DFT results

Formula & Symmetry & Case & Functional & Remark & Result \\
\hline
Ba$_3$Sb$_2$P & P$\bar{6}$2m & hole-type charge carriers & HSE06 with spin–orbit coupling & - & thermopower at 600 K for a doping level of 1e+18 cm⁻³ 482 μV/K; thermopower at 600 K for a doping level of 1e+19 cm⁻³ 333 μV/K; thermopower at 600 K for a doping level of 1e+20 cm⁻³ 155 μV/K; thermopower at 600 K for a doping level of 1e+21 cm⁻³ 40 μV/K \\
K3VO(CO3)(O2)2 & Cm & holes & r2SCAN with spin–orbit coupling & The holes are so heavy that they may hop rather than move in bands, which the calculation assumes & thermopower at 600 K for a doping level of 1e+18 cm⁻³ 798 μV/K; thermopower at 600 K for a doping level of 1e+19 cm⁻³ 600 μV/K; thermopower at 600 K for a doping level of 1e+20 cm⁻³ 401 μV/K; thermopower at 600 K for a doping level of 1e+21 cm⁻³ 196 μV/K \\
lithium magnesium phosphate & Pnma & CB electrons & HSE06 with spin–orbit coupling & - & thermopower at 600 K for a doping level of 1e+18 cm⁻³ -496 μV/K; thermopower at 600 K for a doping level of 1e+19 cm⁻³ -300 μV/K; thermopower at 600 K for a doping level of 1e+20 cm⁻³ -126 μV/K \\
Cu$_2$InGaTe$_2$Se$_2$ & C2 & CB electrons & r2SCAN with spin–orbit coupling & The undoped crystal's own electrons and holes change the coefficient by 10 μV/K or more up to 10¹⁸ per cm³ at 600 K and up to 10¹⁹ at 900 K, and the second set's often at heavier doping and lower temperature too. Those values hang on the gap, and on giving electrons and holes the same relaxation time. r2SCAN usually makes a gap too narrow. HSE06 gives these bands a gap of 0.84 eV & thermopower at 600 K for a doping level of 1e+18 cm⁻³ -210 μV/K; thermopower at 600 K for a doping level of 1e+19 cm⁻³ -111 μV/K; thermopower at 600 K for a doping level of 1e+20 cm⁻³ -84 μV/K \\